Task: estimate the HSE06//r2SCAN+rVV10 result for the reaction O(surface) + 2 HF(g) → 2 F(surface) + H2O(g) on rearranged form of fluorinated monoclinic HfO2(-111), with F, after replacing 4.6 O per nm² by 2 F each (1.31 nm² cell) (remark: not checked against measurements; a rebuilt layer, which a real surface needn't reach).
Answer: integral reaction energy at this coverage, averaged from zero coverage -1.21 eV and average reaction energy from 3.1 per nm² to this coverage -1.20 eV